Computed values

Q: What does r2SCAN give for a neutral I vacancy (V<sub>I</sub>) (next to 1 K, 3 Rb and 2 Tl) in Rb<sub>2</sub>KTlI<sub>4</sub> [P2/m] (32-atom host supercell)?
A: The M<sub>tot</sub> per cell is 1 μ_B and the largest atomic spin magnetic moment is 0.163 μ_B.

Q: What does optPBE-vdW give for Ba substituting for La (site 2 of 2) in La2YScO6 [R3] (1 in 6)?
A: The M<sub>tot</sub> per cell is 0.992 μ_B and the largest atomic spin magnetic moment is 0.150 μ_B.

Task: estimate the vdW-DF result for Cl incorporated on the O sublattice (Cl<sub>O</sub>) (site 2 of 3) in ZrMoO<sub>5</sub> [C2/c] (site fraction 1/20).
Answer: M<sub>tot</sub> per cell 1 μ_B and largest atomic spin magnetic moment 0.680 μ_B

Task: estimate the r2SCAN result for a neutral H interstitial in RbLiTe [P4/nmm] (48-atom cell).
Answer: M<sub>tot</sub> per cell 1 μ_B and largest atomic spin magnetic moment 0.598 μ_B

Task: estimate the optB88-vdW result for Mn incorporated on the Zn sublattice (Mn<sub>Zn</sub>) (site 3 of 4) in MgZn<sub>2</sub>O<sub>3</sub> [Amm2] (site fraction 1/8).
Answer: M<sub>tot</sub> per cell 4.938 μ_B and largest atomic spin magnetic moment 4.355 μ_B

Q: What does optPBE-vdW give for CdGa<sub>6</sub>N<sub>2</sub>P<sub>5</sub> [Imm2] (two solute atoms near each other) (remark: doubtful: the moment doesn't fit the electron count, so bands are partly filled on this k-mesh)?
A: The M<sub>tot</sub> per cell is 0.500 μ_B and the largest atomic spin magnetic moment is 0.071 μ_B.

Q: What does r2SCAN give for Cr incorporated on the Li sublattice (Cr<sub>Li</sub>) (3-fold site) in lithium oxide [Pnma] (site fraction 1/32)?
A: The M<sub>tot</sub> per cell is 5 μ_B and the largest atomic spin magnetic moment is 3.671 μ_B.

Task: estimate the PBEsol result for Ca incorporated on the Ti sublattice (Ca<sub>Ti</sub>) in cubic STO (site fraction 1/8) (remark: doubtful: the moment doesn't fit the electron count, so bands are partly filled on this k-mesh).
Answer: M<sub>tot</sub> per cell 1.259 μ_B and largest atomic spin magnetic moment 0.091 μ_B

Task: estimate the PBEsol result for a neutral Ba vacancy (V<sub>Ba</sub>) (site 1 of 2) in Ba<sub>2</sub>F<sub>2</sub>BrI [P4mm] (24-atom host supercell).
Answer: M<sub>tot</sub> per cell 2 μ_B and largest atomic spin magnetic moment 0.949 μ_B

Q: What does mBEEF give for Bi incorporated on the Cd sublattice (Bi<sub>Cd</sub>) in Cu<sub>2</sub>CdSiS<sub>4</sub> [I-42m] (site fraction 1/5)?
A: The M<sub>tot</sub> per cell is 1 μ_B and the largest atomic spin magnetic moment is 0.353 μ_B.

Task: estimate the r2SCAN result for Mg incorporated on the Li sublattice (Mg<sub>Li</sub>) in LiLuNiGe [F-43m] (site fraction 1/8) (remark: doubtful).
Answer: M<sub>tot</sub> per cell 0.466 μ_B and largest atomic spin magnetic moment 0.043 μ_B

Q: What does r2SCAN+D3(BJ) give for a neutral Cu antisite on the Sb site (Cu<sub>Sb</sub>) in Cs<sub>4</sub>RbCuSb<sub>2</sub> [R-3m] (32-atom host supercell)?
A: The M<sub>tot</sub> per cell is 2 μ_B and the largest atomic spin magnetic moment is 0.069 μ_B.

Q: What does PBEsol give for Ag incorporated on the Cu sublattice (Ag<sub>Cu</sub>) in copper niobate [P-1] (site fraction 1/4) (remark: not the ground state)?
A: The M<sub>tot</sub> per cell is 2 μ_B and the largest atomic spin magnetic moment is 0.566 μ_B.

Q: What does r2SCAN+D3(BJ) give for Pt incorporated on the Al sublattice (Pt<sub>Al</sub>) in magnesium aluminate [Cmcm] (site fraction 1/12)?
A: The M<sub>tot</sub> per cell is 1 μ_B and the largest atomic spin magnetic moment is 0.573 μ_B.

Task: estimate the PBEsol result for O substituting for F (site 2 of 5) in BaAgF5 [P-1] (1 in 20).
Answer: M<sub>tot</sub> per cell 1 μ_B and largest atomic spin magnetic moment 0.788 μ_B

Task: estimate the PBEsol+SOC result for S incorporated on the O sublattice (S<sub>O</sub>) in SrRuOsO<sub>6</sub> [P312] (doped with 16.7% sulfur).
Answer: M<sub>tot</sub> per cell 0.000 μ_B and largest atomic spin magnetic moment 0.000 μ_B

Task: estimate the r2SCAN result for a neutral F vacancy (V<sub>F</sub>) in HCuOF [P2<sub>1</sub>/c] (32-atom host supercell).
Answer: M<sub>tot</sub> per cell 1 μ_B and largest atomic spin magnetic moment 0.720 μ_B

Q: What does PBEsol give for a neutral As vacancy (site 4 of 5) in B6As5Sb [Pm] (48-atom cell)?
A: The M<sub>tot</sub> per cell is 1 μ_B and the largest atomic spin magnetic moment is 0.157 μ_B.

Q: What does HSE06 give for Cu incorporated on the Co sublattice (Cu<sub>Co</sub>) in cesium cobalt trichloride [P6<sub>3</sub>/mmc] (doped with 16.7% copper)?
A: The M<sub>tot</sub> per cell is 16 μ_B and the largest atomic spin magnetic moment is 2.644 μ_B.

Task: estimate the SOGGA11 result for Pb incorporated on the Ga sublattice (Pb<sub>Ga</sub>) (12-fold site) in ZrMnGa<sub>5</sub> [P4/mmm] (site fraction 1/20) (remark: doubtful).
Answer: M<sub>tot</sub> per cell 0.001 μ_B

Task: estimate the PBEsol result for a neutral Au vacancy (V<sub>Au</sub>) in Ca<sub>2</sub>AuO<sub>2</sub>Br [R-3m] (24-atom host supercell).
Answer: M<sub>tot</sub> per cell 1 μ_B and largest atomic spin magnetic moment 0.191 μ_B

Q: What does DD-RSH-CAM give for Cl incorporated on the Se sublattice (Cl<sub>Se</sub>) (site 1 of 5) in Zn<sub>6</sub>Se<sub>5</sub>Te [P3m1] (doped with 20% chlorine) (remark: doubtful)?
A: The M<sub>tot</sub> per cell is 0.125 μ_B and the largest atomic spin magnetic moment is 0.045 μ_B.

Task: estimate the PBEsol result for a neutral Ca vacancy in CaZrF6 [Cmme] (32-atom cell).
Answer: M<sub>tot</sub> per cell 2 μ_B and largest atomic spin magnetic moment 0.428 μ_B

Task: estimate the PBEsol result for Ir incorporated on the Si sublattice (Ir<sub>Si</sub>) in α-cristobalite silica (site fraction 1/8).
Answer: M<sub>tot</sub> per cell 3 μ_B and largest atomic spin magnetic moment 1.360 μ_B

Q: What does r2SCAN give for H substituting for O (4-fold site) in HfO2 [Pca21] (12.5% H)?
A: The M<sub>tot</sub> per cell is 1 μ_B and the largest atomic spin magnetic moment is 0.092 μ_B.

Q: What does r2SCAN give for N incorporated on the O sublattice (N<sub>O</sub>) (site 4 of 4) in ordered Sr<sub>0.5</sub>Ca<sub>0.5</sub>SnO<sub>3</sub> [Pmn2<sub>1</sub>] (site fraction 1/24)?
A: The M<sub>tot</sub> per cell is 1 μ_B and the largest atomic spin magnetic moment is 0.733 μ_B.

Task: estimate the PBEsol result for a neutral Sb vacancy (V<sub>Sb</sub>) (site 2 of 3) in B<sub>6</sub>P<sub>2</sub>AsSb<sub>3</sub> [P3m1] (48-atom host supercell) (remark: doubtful: the moment doesn't fit the electron count, so bands are partly filled on this k-mesh).
Answer: M<sub>tot</sub> per cell 0.677 μ_B and largest atomic spin magnetic moment 0.169 μ_B

Q: What does PBEsol give for Ir incorporated on the In sublattice (Ir<sub>In</sub>) in CuAu-type copper indium sulfide (site fraction 1/8) (remark: doubtful: the moment doesn't fit the electron count, so bands are partly filled on this k-mesh)?
A: The M<sub>tot</sub> per cell is 0.591 μ_B and the largest atomic spin magnetic moment is 0.210 μ_B.

Q: What does r2SCAN give for neutral interstitial Li (Li<sub>i</sub>) in Cs<sub>2</sub>SrMnBr<sub>6</sub> [P-3m1] (30-atom host supercell)?
A: The M<sub>tot</sub> per cell is 14 μ_B and the largest atomic spin magnetic moment is 4.609 μ_B.

Task: estimate the rVV10 result for Zr substituting for Y (next to 1 Cl) in Y2I2Cl [C2/m] (1 in 12).
Answer: M<sub>tot</sub> per cell 1 μ_B and largest atomic spin magnetic moment 0.428 μ_B

Task: estimate the PBEsol+SOC result for a neutral Tl vacancy (V<sub>Tl</sub>) in Na<sub>2</sub>TlInS<sub>4</sub> [P2/m] (32-atom host supercell).
Answer: M<sub>tot</sub> per cell 2.994 μ_B, largest atomic spin magnetic moment 0.226 μ_B and largest magnitude of the atomic orbital moment μ<sub>L</sub> 0.008 μ_B

Task: estimate the r2SCAN result for a neutral In vacancy (V<sub>In</sub>) (site 2 of 2) in Sc<sub>2</sub>In<sub>3</sub>GaN<sub>6</sub> [C2/m] (36-atom host supercell).
Answer: M<sub>tot</sub> per cell 3 μ_B and largest atomic spin magnetic moment 0.310 μ_B